Calculated properties

crystal & space group & case & theory & remark & result \\
\hline
cesium lutetium telluride (CsLuTe$_{2}$) & P6$_{3}$/mmc, No. 194 & - & HSE & - & calculated direct band gap 2.763 eV; hole eff. mass (directional harmonic avg.) 0.398 m0 \\
In2SbSe & P4/mmm & (110) surface, 11.9 Å film & GGA-PBEsol & - & electron work function 4.39 eV \\
strontium tin oxide (Sr$_{6}$Sn$_{2}$O) & P2$_{1}$/c, No. 14 & neutral oxygen vacancy defect, pure-element reservoirs, 36-atom supercell & MACE-MPA-0+D3(BJ) (machine-learned potential) & - & defect formation enthalpy ΔH$_{f}$ 6.55 eV \\
intermetallic PdNiIn$_{2}$Bi(11$\bar{2}$0) surface & P3m1, No. 156 & slab thickness = 8.9 Å & HSE03 & - & density of electronic states g(E) within roughly 0.2 eV on either side of the Fermi level 0.354 states/eV per atom \\
PbSbO$_{2}$I(010) surface & P2$_{1}$/m, No. 11 & slab thickness = 10.6 Å & AM05 & - & surface energy 0.34 J m-2 \\
intermetallic Pd$_{2}$AuCu$_{2}$ & C2/m, No. 12 & - & WC & doubtful: it includes the strain energy of another functional's geometry & E$_{form}$ -0.08 eV/atom \\
intermetallic TaNiAl$_{2}$(110) surface & P4/mmm, No. 123 & slab thickness = 8.0 Å & HSE03+SOC & - & electron work function 4.41 eV \\
Ge$_{3}$Si$_{6}$C(11$\bar{2}$0) surface & R3m, No. 160 & slab thickness = 7.5 Å & HSE & doubtful & E$_{vac}$ − E$_{CBM}$ 4.93 eV \\
intermetallic Ca$_{4}$Zn$_{2}$Al & R$\bar{3}$m, No. 166 & germanium replacing aluminum, 1 in every 4 substituted & GGA-PBEsol & - & substitution energy E$_{sub}$ -0.84 eV \\
intermetallic V$_{6}$RuPd & Pm$\bar{3}$, No. 200 & neutral ruthenium-on-vanadium antisite defect, 32-site supercell & GGA-PBEsol & - & density of electronic states g(E) within roughly 0.4 eV on either side of the Fermi level 0.980 states/eV per atom \\
intermetallic Ru$_{3}$CuAl$_{6}$ & Amm2, No. 38 & neutral aluminum vacancy defect (site 3 of 6), pure-element reservoirs, 30-atom supercell & GGA-PBEsol & - & defect formation enthalpy ΔH$_{f}$ 2.34 eV \\
triclinic CuWO$_{4}$ & P$\bar{1}$, No. 2 & bismuth replacing tungsten, 1 in every 4 substituted & r²SCAN & not the ground state & total spin moment per cell 5 μ_B; largest local magnetic moment (spin contribution) 0.901 μ_B \\
BaFeCoP2 & I-4m2 & neutral Co-on-Fe antisite, 25-atom cell & HSE & - & density of electronic states g(E) within roughly 0.4 eV on either side of the Fermi level 0.322 states/eV per atom \\
intermetallic ScAu$_{5}$(10$\bar{1}$0) surface & P$\bar{6}$2m, No. 189 & slab thickness = 17.3 Å & GGA-PBEsol & - & electron work function 4.77 eV \\
PbCd2HgSe4 & I-42m & - & GGA-PBEsol & - & hole eff. mass (directional harmonic avg.) 0.934 m0; polycrystalline shear modulus in the Voigt-Reuss-Hill approximation 5.70 GPa; Young's modulus (Voigt–Reuss–Hill average) 16.44 GPa; elastic stiffness coefficient c$_{11}$ 54.48 GPa; elastic stiffness coefficient c$_{12}$ 42.19 GPa; elastic stiffness coefficient c$_{13}$ 42.63 GPa \\
yttrium indium telluride (Y$_{5}$InTe$_{4}$) & I4/m, No. 87 & - & GGA-PBEsol & without LO-TO splitting & highest Γ-point phonon frequency 177 cm^-1 \\
zirconium titanium nitride (Zr$_{2}$TiN) & Immm, No. 71 & (010) surface plane, slab thickness = 8.1 Å & HSE & doubtful: it includes the strain energy of another functional's geometry & surface energy 1.96 J m-2 \\
CoTeS & P3m1 & - & rVV10 & - & min. optical phonon freq. at Γ (imag. as negative) 136.4 cm^-1 \\
Zr3S3Se2Te & P3m1 & Ta substituting for Zr (next to 6 S), 1 in 12 & TM & doubtful: it includes the strain energy of another functional's geometry & substitution energy E$_{sub}$ 2.23 eV \\
intermetallic Fe$_{8}$Pt & I4/mmm, No. 139 & - & HSE & - & net magnetization 2.57 μB per atom \\
CuZnGaS3 & Cm & - & GGA-PBEsol & - & average volume per atom 18.6 Å³/atom \\
intermetallic V$_{7}$Mo$_{2}$(100) surface & C2/m, No. 12 & slab thickness = 4.5 Å & r²SCAN & - & density of electronic states g(E) within roughly 0.2 eV on either side of the Fermi level 1.024 states/eV per atom \\
Mo3Te4 & R-3 & V substituting for Mo, 1 in 12 & MACE-MPA-0 (machine-learned potential) & - & substitution energy E$_{sub}$ -0.21 eV \\
Cd$_{3}$S$_{2}$O & Cc, No. 9 & - & optB88-vdW & - & effective mass of electrons 0.08 m0 \\